First-principles data

Ni3CuO (space group Pm-3m) by DFT-LDA -> volume 9.9 Å³/atom